crystal; symmetry; case; functional; remark; result
trigonal Au3RbSe2; P-3m1, trigonal; (0001) in-plane biaxial strain of +2.4%; GLLB-SC; -; hole conductivity effective mass (directional harmonic mean) 0.568 m₀
BaPbZr2O6; Amm2; +4.5% biaxial strain in the (001) plane; DFT-PBEsol; doubtful; hole conductivity effective mass (directional harmonic mean) 1.436 m₀
ScPb2SbO6; Imm2; -2.4% biaxial strain in the (100) plane; DFT (LDA); -; "hole conductivity effective mass (directional harmonic mean) 0.571 m₀; strain-induced change in total energy 12.57 meV/atom; average in-plane stress (tensile positive) -6.656 GPa"
orthorhombic titanium orthosilicate; Pmma, orthorhombic; lattice fixed to that of SnSiO4; DFT-PBE; doubtful; hole conductivity effective mass (directional harmonic mean) 1.400 m₀
hexagonal GaB5N3As3; P-6m2, hexagonal; -; rev-vdW-DF2; doubtful: the gap is so narrow that the bands may be inverted; hole conductivity effective mass (directional harmonic mean) 0.183 m₀
monoclinic calcium metavanadate; C2/m, monoclinic; under 1.5 GPa; DFT (r2SCAN); -; hole conductivity effective mass (directional harmonic mean) 3.150 m₀
orthorhombic AlB3N4; Imm2, orthorhombic; under 3 GPa; GFN1-xTB (tight binding); doubtful; hole conductivity effective mass (directional harmonic mean) 1.316 m₀
monoclinic AlInSc3N5; C2/c, monoclinic; -; DFT-PBE; doubtful; hole conductivity effective mass (directional harmonic mean) 0.481 m₀